DFT results

## Bi2MnTiO6 (P21), (011) surface
r²SCAN results
remark: may be polar
surface energy γ: 0.8 J/m^2

## PtMn3(20-21) surface (P6_3/mmc)
r²SCAN results
surface energy γ: 1.6 J/m^2

## PbBi2Si3O12Te(100) surface (P2_13)
r²SCAN results
surface energy γ: 0.8 J/m^2

## W4YC4(121) surface (I4/m)
r²SCAN results
surface energy γ: 2.0 J/m^2

## Hf2Nb5Tc (Pmm2), (021) surface
r²SCAN results
surface energy γ: 2.3 J/m^2

## PdFe3(331) surface (Fm-3m)
r²SCAN results
surface energy γ: 2.1 J/m^2

## TcMo4GeB2(114) surface (I4/mcm)
r²SCAN results
surface energy γ: 2.6 J/m^2

## PaAu2Sn (Fm-3m), (331) surface
GGA-PBEsol results
surface energy γ: 1.1 J/m^2

## BiSn2Rh3(20-21) surface (P6/mmm)
r²SCAN results
surface energy γ: 1.3 J/m^2

## Ba3Sc2Ir2O12 (Pn-3m), (110) surface
r²SCAN results
surface energy γ: 1.2 J/m^2

## AlTiOs2(211) surface (P4/mmm)
r²SCAN results
surface energy γ: 3.1 J/m^2

## Lu3Pb2Li3Te8(102) surface (P2/m)
r²SCAN+rVV10 results
surface energy γ: 0.5 J/m^2

## TiCaN2(111) surface (I-42d)
r²SCAN results
surface energy γ: 1.7 J/m^2

## Ge2AsO6(211) surface (P4_2/mnm)
r²SCAN results
surface energy γ: 0.3 J/m^2

## WTa2LuDyCaN6(101) surface (C222_1)
r²SCAN results
surface energy γ: 2.1 J/m^2

## GaAsO4(100) surface (Cmmm)
r²SCAN results
surface energy γ: 0.5 J/m^2